Calculations on a surface Ru atom (bonded to 9 Ru, and to F of the adsorbate; 1.2 Å below the adsorbate-free surface's top heavy atom; one of 2 alike) beside intact adsorbed MoF6 on Ru(0001)-p(2×2)-O (θ = 1/4, hcp sites) (coverage 0.99 per nm²) with PBEsol ΔSCF on r²SCAN+rVV10 geometries (remark: its lab check passed, but had no case like this; partly dissociated, with a bond stretched by over 18%) yield a Ru 3d5/2 core-level binding energy (CLBE, Fermi-level reference, aligned to one measured peak) of 279.76 eV and a XPS chemical shift of Ru 3d5/2 from the substrate component of -0.23 eV.